Simulation summary

Within r²SCAN molecular dynamics, one impact of a neutral 50 eV Ar atom on fluorinated monoclinic HfO2(-111), with 18.3 F per nm², after adding 6.1 HF per nm² (normal impact, aimed 0.1 Å from the top Hf atom, perpendicular distances of the path 1.11 Å to F 1.6 Å above the top and 1.72 Å to F 1.2 Å above the top, slab temperature 0 K, depth zero at the host's highest atom, positive into the slab, negative above) (remark: the total energy wasn't well conserved; one trajectory, not a mean) is found to have a gain in potential energy (at 0.8 fs) of -0.02 eV, a gain in potential energy (at 5 fs) of 0.12 eV, a gain in potential energy (at 9.2 fs) of 1.55 eV, a gain in potential energy (at 13.6 fs) of 7.83 eV, a gain in potential energy (at 18.5 fs) of 11.56 eV and a gain in potential energy (at 25.2 fs) of 25.54 eV.

Within HSE06-D3(BJ)//r²SCAN+rVV10 with a ωB97M-V cluster correction, the etch step (*CH2)(*O)2SiF + CH3F(g) → (*CH2)(*O)SiF2 + *OCH3 (CH3F breaking the Si-O back bond; CH2 in place of one of the site's O neighbours) on SiO2(101) surface in the α-cristobalite phase with a silanol number of 4.9 OH/nm² (single silanols) (1.63 nm² surface cell) (remark: r2SCAN+rVV10 missed its lab check on barriers; a lower path may exist) is found to have an activation barrier (from the adsorbed state) of 3.50 eV, a transition-state energy (relative to the separated reactants) of 3.11 eV and a reverse barrier of 2.23 eV.

Within r2SCAN meta-GGA, a near-interface V_O–H defect in the Al2SiO5/GaN(0001) stack (1.1 Å inside the a-Al2SiO5 layer, measured from interface 2 with the N-face (000-1) of GaN) (remark: one site in one model; a lower structure may be missing; the passivant doesn't stay bonded at the defect; includes a wider rearrangement of the stack; its depth differs with its charge; not checked against measurements) is found to have a passivation reaction energy (negative if exothermic) exchanging atoms with H2 molecules (Fermi level at mid-gap of GaN) of -1.20 eV.

Mg-doped t-ZrO2 (P42/nmc) with 3.12% cation substitution, 1.56% charge-compensating and 1.56% uncompensated O vacancies per O site (stress-free, Zr31MgO62 SQS supercell, one configuration) was studied in DFT (PBEsol) (remark: not checked against measurements), where its mean optical permittivity equals 5.79.

Within HSE06 (partly with r²SCAN force constants) + T-matrix and Boltzmann transport, a Mg interstitial defect (Mg_i) in wurtzite ZnO [P63mc] (q = +2, w/o free-carrier scattering, directional avg.) (remark: the same calculation in r2SCAN missed its lab check on dopants that give free carriers; the defect's scattering is probably a little low; rough, as an atom is too loosely held to be harmonic) is found to have a threshold defect concentration (lowering the lattice thermal conductivity at 300 K by 10%) of 9.3e+18 cm⁻³ and a threshold defect concentration (lowering the lattice thermal conductivity at 300 K by 50%) of 1.2e+20 cm⁻³.

the reaction CH3NCCH2* → CH3N* + CH2C* on Al-terminated Ni2Al3(10-11) was studied in rev-vdW-DF2 (remark: this method missed its lab check; the barrier may be far too high, as the path may not begin at the reactant's lowest pose), where its activation barrier from the adsorbed reactant equals 1.61 eV and its energy of the transition state relative to the gas-phase reactant equals -1.61 eV.

Within PBEsol on HSE06 geometries, Li replacing Ga next to Zr replacing Ga (LiGa–ZrGa) in beta-Ga2O3 [C2/m] (charge 0, spin 1/2, on the Ga site with 4 O at a mean 1.84 Å and the Ga site with 6 O at a mean 2.00 Å, about C1 symmetry, nucleus: O with 2 Ga at 1.89 to 2.00 Å and 1 Li at 1.94 Å, with the most spin) is found to have an isotropic ¹⁷O hyperfine coupling a of -31.8 MHz, an axial ¹⁷O hyperfine coupling b (A∥ = a + 2b) of -92.8 MHz, a quadrupole coupling eQVzz/h of ¹⁷O of -7.53 MHz and a net spin on the atom (in its Voronoi cell) of 0.612 electrons.

Within ωB97M-V/SMD//B3LYP-D4, Si–Si bond scission in Si(SiH3)3-SiH3 (Si cluster model) by aqueous F⁻ in the presence of NH4⁺ (3 additional explicit water molecules, 1 M preassociated etchant, direct pathway without adduct formation) (remark: this method missed its lab check; no saddle was found, so a constrained structure stands in for it) is found to have an electronic energy of the first transition state relative to the separated reactants (Si-F forms and Si-Si breaks) of 79.5 kJ/mol.

Within RPBE on rescaled r²SCAN geometries, an I interstitial defect (I_i) in Pt [Fm-3m] (I at its most stable position, relative to I2 gas) (remark: not checked against measurements; run without spin, though r2SCAN would give the crystal moments; the small cell strains the interstitial, raising its energy) is found to have a solution energy (without zero-point energy) of 7.11 eV and a solution energy (with zero-point energy from r2SCAN) of 7.14 eV.

A native C interstitial next to a H interstitial defect (C_i–H_i) in C [Fd-3m] (μ_tot(q = +1) = 0 μB, μ_tot(q = 0) = 1 μB) was studied in HISS (remark: such values missed their lab check), where its emission width at 0 K (electron capture at charge +1) equals 0.24 eV and its emission width at 0 K (hole capture at charge 0) equals 0.23 eV.

the reactant complex of the gas-phase reaction Ru(cyclo[CHCHCHCHN])(EtCp) + Si(OH)3(Si(OH)3) → Ru(cyclo[CHCHCHCHN])(Si(OH)3) + Si(OH)3(cyclo[C(CH2CH3)CHCHCHCH]) (singlet; second reactant: a molecular model of an oxygen vacancy, which is an Si-Si bond; surface modeled: silica) was studied in PW6B95-D3(BJ)//ωB97X-D3(BJ) (remark: not checked against measurements), where its enthalpy at 298 K relative to the separated reactants equals -52.0 kJ/mol.

Within RPBE + harmonic transition-state theory on rescaled r²SCAN geometries and vibrations, O migration by the interstitial mechanism in TaSi2 [P6222] (in the fastest direction, within the (001) plane, under 1 bar each of H2O and H2, as if the solution stayed dilute and no compound formed) (remark: not checked against measurements; reaching this path from the most stable site may cost more) is found to have a log10 of the permeability in atoms/(m s) (100 °C) of -20.8, a log10 of the permeability in atoms/(m s) (400 °C) of -2.5 and a log10 of the permeability in atoms/(m s) (800 °C) of 6.2.

A Ga atom (bonded to 4 O at 1.85 to 1.89 Å) in amorphous In-Ga mixed oxide with a molar In-to-Ga ratio of 1:2 (non-defective cell, melt-quench realization 7) was studied in r2SCAN meta-GGA (remark: such values missed their lab check; a learned potential made the glass), where its quadrupole coupling C_Q of ⁷¹Ga equals -15.8 MHz and its field-gradient asymmetry η equals 0.63.

Ta substituting for Sc at the Σ5 (310)[001] symmetric tilt grain boundary in L12 Al3Sc (0.95 solute atoms per nm²) was studied in PBEsol + Landauer transport (remark: the same calculation in r2SCAN missed its lab check on pure metals' clean boundaries; may not be converged), where its specific resistance added to the clean boundary's equals -0.010 fΩ m², its specific resistance equals 1.75 fΩ m², its mean electron reflection probability equals 50.4 % and its Landauer conductance per area equals 0.2881 ×10¹⁵ S/m².

Within RPBE//rev-vdW-DF2, the reaction Cu(CH3N(CH2)CH2CH(CH3)O)(dmap)* → Cu(dmap)* + CH3N(CH2)CH2CH(CH3)O* on Al/Cu-terminated θ-CuAl2(101) (dmap: 1-dimethylamino-2-propoxide) (remark: this method puts whole depositions too far uphill; the surface itself rearranges) is found to have a reaction energy (each species adsorbed separately) of -1.15 eV.

Within DFT (PBEsol), the band of the symmetric Si-Cl stretch of Cl bonded to Si (mixed with the motion of the slab's own bonds; Si-Si stretch of Si bonded to three Cl and Si; the lower in wavenumber of 2 such; one mode per cell) at the reacting site after the step SiCl4(g) → SiCl3* + Cl* (at two bonded surface atoms (bare Si and bare Si)) on otherwise H-covered Si(110) (1.3 nm² cell) (remark: the product may have lower forms; less sure, as it couples to atoms that were held) is found to have a harmonic wavenumber of 373 cm-1.

A free-standing (112) slab, 1.13 nm thick, of NbAs [I41md] (asymmetric slab of 10 atomic layers, ordered F adlayer of 3.2 atoms/nm² on the Nb-terminated top surface, T = 300 K, transport along [1-10]) was studied in r2SCAN meta-GGA (remark: not checked against measurements; magnetic here, unlike the bulk, perhaps spuriously; functionals differ widely on its moments; very sensitive to the Fermi level), where its ballistic conductance per width equals 0.943 G₀/nm, its ballistic conductance per cross-sectional area equals 0.0645 ×10¹⁵ S/m², its ratio to the bulk's ballistic conductance per area equals 1.15, its ratio to the bulk's conductivity (at the same constant relaxation time) equals 0.500, its share of the ballistic conductance in the majority spin channel equals 90 % and its ratio to the clean film's ballistic conductance (along the same crystal direction) equals 1.33.

the intermediate of the Si(OSiH3)(OH)2-OSiH3 + F⁻ reaction (Si–O cleavage, aqueous, SiO2 cluster model) (4 further explicit waters, etchant at 1 mol/L, associative path; at this point: adduct) was studied in ωB97M-V/SMD//B3LYP-D4, where its Si-O Wiberg bond order (bond to the leaving group) equals 0.54, its intrinsic atomic orbital charge on the central Si equals 1.89 e, its intrinsic atomic orbital charge on the leaving O equals -1.02 e and its Si-F Wiberg bond order (new bond) equals 0.45.

A gain peak (mostly the umbrella of CH3 bonded to Si) in the infrared difference spectrum (after less before, reacting groups only, field normal to the surface, 20 cm-1 line width) of the step SiMe3(NMe2) → SiMe3* + NMe2* on adsorbate-free MgO(100) (cell area 1.4 nm²) was studied in r²SCAN+rVV10 (remark: not checked against measurements; the product may have lower forms), where its infrared intensity gained (per cell, as that of one line of the same height) equals 15 km/mol.

Within rev-vdW-DF2, atomic chlorine on the Si-terminated (011) surface of PtSi (lattice axes b < a < c), precovered with 3.8 CH2CHCH2 per nm² (surface cell area 1.58 nm²) is found to have a shortest bond from adsorbate Cl to surface Si of 2.12 Å.

Within DD-PBE0 on HSE06 geometries, Al replacing Hf next to La replacing Hf (AlHf–LaHf) in ordered Hf0.5Zr0.5O2 [Pc] (polar orthorhombic phase, Hf and Zr in alternate (001) planes, charge -1, spin 1/2, about C1 symmetry, nucleus: Zr with 7 O at 2.06 to 2.29 Å, 3.55 Å from the atom with the most spin) (remark: this charge is never the stable one; the isotropic part is numerically unsure by about 3 MHz; the isotropic part lacks core polarization) is found to have an isotropic ⁹¹Zr hyperfine coupling a of 3.72 MHz.

Ni substituting for In at the In core of a 90° Shockley partial in InP [F-43m] (Burgers vector 1/6⟨112⟩, line along ⟨110⟩, glide plane (111), core structure: glide set, with the double-period reconstruction, one defect per 16.7 Å of line) was studied in r2SCAN meta-GGA (remark: not checked against measurements; includes the potential of a charged line, which depends on the cell), where its transition level above the bulk valence band (+2/0, at the core) equals 0.63 eV.

IrO2 [P42/mnm] (rutile-type, [001] shear of (110) planes, otherwise stress-free) was studied in r2SCAN meta-GGA, where its strain energy (at 1.4% shear strain) equals 0.8 meV/atom, its strain energy (at 3.5% shear strain) equals 4.8 meV/atom, its strain energy (at 7% shear strain) equals 19.0 meV/atom, its strain energy (at 10.5% shear strain) equals 42.5 meV/atom, its strain energy (at 14% shear strain) equals 75.1 meV/atom and its strain energy (at 17.5% shear strain) equals 116.4 meV/atom.

Within PBEsol on HSE06 geometries, Mg replacing Al next to Zn replacing Al (MgAl–ZnAl) in corundum (Al2O3) (charge +1, spin 3/2, about C1 symmetry, nucleus: O with 3 Al at 1.84 to 1.96 Å and 1 Zn at 1.93 Å, 6.58 Å from the atom with the most spin) is found to have an isotropic ¹⁷O hyperfine coupling a of -5.50 MHz, an axial ¹⁷O hyperfine coupling b (A∥ = a + 2b) of -8.31 MHz, a quadrupole coupling eQVzz/h of ¹⁷O of -4.13 MHz and a net spin on the atom (in its Voronoi cell) of 0.153 electrons.

Within HSE06 hybrid DFT, Li on Zn's site next to a vacancy of Se in zinc-blende ZnSe [F-43m] (in its lowest form at each charge) (remark: not checked against measurements) is found to have a relaxation volume (charge +1, Fermi level at the valence band top) of 18.1 Å³, a relaxation volume (charge +1, Fermi level at the conduction band bottom) of 29.6 Å³, a slope of the formation energy with tensile biaxial strain in the (001) plane (charge +1, Fermi level at the valence band top) of -59 meV/%, a slope of the formation energy with tensile strain under uniaxial stress along [110] (charge +1, Fermi level at the valence band top, minimum over orientations) of -38 meV/% and a slope of the formation energy with tensile strain under uniaxial stress along [110] (charge +1, Fermi level at the valence band top, maximum over orientations) of -22 meV/%.

Within PBEsol on r²SCAN geometries, Y replacing Si (YSi) in Ni2Si [Pnma] (element-rich limits at μi = μi(pure element) or where a vacancy formation energy reaches zero, other compounds neglected) (remark: not checked against measurements) is found to have a solution energy (Ni-rich, Y from bulk Y) of 0.35 eV and a solution energy (Si-rich, Y from bulk Y) of 2.23 eV.

Rh–acac bond scission in Rh(acac)(CO)2* yielding Rh(CO)2* + acac* on Rh(211) precovered by 11.2 B per nm² (1.78 nm² cell, acac: acetylacetonate) was studied in rev-vdW-DF2 (remark: this method missed its lab check on clean surfaces' barriers; the surface itself rearranges; no saddle, and the path may rise further), where its energy of the proposed path's top above the adsorbed reactant equals 0.81 eV.

the elementary reaction Al(N(CH3)2)3(ad) → Al(N(CH3)2)2(ad) + N(CH3)2(ad) on RuAl(110) (Al/Ru-terminated) was studied in rev-vdW-DF2 (remark: this method puts whole depositions too far uphill), where its reaction energy (each species adsorbed separately) equals 0.28 eV.

Within optB86b-vdW on r²SCAN geometries, Ag diffusing by the vacancy mechanism in ZrC [Fm-3m] (C-site species + V_C pair, chemical-potential range cut off by elemental precipitation or spontaneous vacancies, stability against other compounds not imposed) (remark: the same calculation in r2SCAN missed its lab check; diffusion in real samples may be far faster) is found to have an activation energy of diffusion with equilibrium vacancies (Zr-rich) of 3.23 eV and an activation energy of diffusion with equilibrium vacancies (C-rich) of 4.42 eV.

Within DFT (PBEsol), the band of the bend of CH bonded to two C and Co (mixed with the C-C stretch of CH bonded to two C and Co; the 4th highest in wavenumber of 6 such; 2 modes per cell) at the reacting site after the step CoCp(CO)2 → Co(C5H5)(CO)* + CO* on clean Mo(110) (cell area 1.1 nm²) (remark: not checked against measurements; the product may have lower forms) is found to have an infrared intensity (per cell, field normal to the surface) of 0.9 km/mol.

A Cl atom (in Cl4Mo; bonded to Mo, and to Pd of the surface; one of 4 alike) of the adsorbed product of the step MoCl5 → MoCl4* + Cl* on bare Pd(111) (coverage 0.95 per nm²) was studied in r²SCAN on r²SCAN+rVV10 geometries (remark: may be in another magnetic state; the product may have lower forms; may include a change of magnetic state), where its Bader charge of Cl (with the core hole, counting its charge) equals -0.01 e and its adsorbate's gain of Bader electrons with the core hole (which overstates the charge transfer) equals 0.74.

Within optB88-vdW//rev-vdW-DF2, SiHI2 adsorbed on Ni/Si-terminated NiSi(111) precovered with 1.9 Me-amd per nm² (1.54 nm² cell, Me-amd: N,N'-dimethylacetamidinate) (remark: the same calculation in rev-vdW-DF2 missed its lab check on clean surfaces; the layer rearranges into a higher form than its reference, and a lower one may exist; the search may have missed a lower arrangement of the layer) is found to have a formation energy (against HI(g), SiH4(g) and H2(g)) of -2.82 eV.